First-principles data

[r2SCAN+rVV10] Al1 Ni1 O6 Sc2 (R3): magnetic moment per atom = 0.10 μB per atom
[LDA] Co3IrNi2 (P2/m): magnetic moment per atom = 1.03 μB per atom
[mBEEF] Ti3MnS6 (R-3): magnetic moment per atom = 0.33 μB per atom
[AM05] Cl6 In2 Rb1 Ti1 (R3), -1.5% isotropic strain within the (0001) plane: magnetic moment per atom = 0.10 μB per atom
[r2SCAN] Fe4 Ga2 Ni1 (R-3m), -0.75% isotropic strain within the (0001) plane: magnetic moment per atom = 1.42 μB per atom
[r2SCAN] Ag4 Mo1 Ni3 (R3m), fixed CoNi3Ag4 cell: magnetic moment per atom = 0.22 μB per atom
[r2SCAN] Fe1 Ga1 Pt2 (I4/mmm): magnetic moment per atom = 0.86 μB per atom
[HISS] Ag2 F6 U1 (P-62m): magnetic moment per atom = 0.22 μB per atom
[PBEsol+SOC] Bi1 Cl6 V1 (R-3): magnetic moment per atom = 0.25 μB per atom
[CAM-B3LYP] As2 Cs1 O7 V1 (C2): magnetic moment per atom = 0.18 μB per atom
[HSE06] Ca3 N2 Ni1 O1 (P4/mmm) (remark: not the ground state): magnetic moment per atom = 0.29 μB per atom
[rev-vdW-DF2] B20 CrGe (P213), -1.5% uniaxial strain along [111]: magnetic moment per atom = 0.33 μB per atom
[PBEsol] Ni7 Ta1 (Fm-3m), uniaxially strained by -3% along [110] (remark: doubtful): magnetic moment per atom = 0.06 μB per atom
[PBEsol] D019 Fe3Ga, parallel spin alignment: magnetic moment per atom = 1.59 μB per atom
[MVS] Mg1 Mn1 Si1 (P4/nmm), uniaxially strained by -1.2% along [001]: magnetic moment per atom = 0.95 μB per atom
[vdW-DF-C09] F6 Mo1 Sr1 (R-3): magnetic moment per atom = 0.25 μB per atom
[vdW-DF2] As1 Fe4 La2 N2 P1 (Amm2), moments aligned ferromagnetically: magnetic moment per atom = 0.00 μB per atom
[r2SCAN] Cd3Y4Fe2 (P2/m), spins alternating (010) planes: magnetic moment per atom = 0.00 μB per atom
[PBEsol] In3 O6 V1 (R3), collinear AFM, moments changing sign from one (10-10) plane to the next: magnetic moment per atom = 0.00 μB per atom
[TPSS] Cs1 F6 Os1 (R-3m): magnetic moment per atom = 0.38 μB per atom
[AM05] Br1 Cl5 Cs2 Ru1 (I4mm), uniaxially strained by +0.75% along [100]: magnetic moment per atom = 0.22 μB per atom
[AM05] TiFe2Ga (Fm-3m): magnetic moment per atom = 0.23 μB per atom
[LDA] Fe4 Mg1 Ti1 (F-43m): magnetic moment per atom = 0.78 μB per atom
[r2SCAN] Co1 F1 O1 (P41212), UUDD spin arrangement: magnetic moment per atom = 0.00 μB per atom
[r2SCAN+rVV10] Na6CrFeSi2C2O14 (Pm) (remark: not the ground state): magnetic moment per atom = 0.31 μB per atom
[r2SCAN+rVV10] Cl6 Re1 (P-31m), -2% isotropic strain within the (0001) plane: magnetic moment per atom = 0.14 μB per atom
[PBEsol+SOC] O1 Pu1 (R-3m): magnetic moment per atom = 0.00 μB per atom
[EV93] Dy2BiO2 (I4/mmm): magnetic moment per atom = 1.96 μB per atom
[PBEsol] MnNi6Hg (P-6m2), on the lattice of MnNi6Zn: magnetic moment per atom = 0.70 μB per atom
[LDA] Al2 Fe1 Pd6 (Fmmm): magnetic moment per atom = 0.41 μB per atom
[PBEsol] Al6 Fe5 Mn1 (P4/mmm): magnetic moment per atom = 0.45 μB per atom
[r2SCAN] Co1 Cu7 (P2/m), fixed AgCu7 cell: magnetic moment per atom = 0.23 μB per atom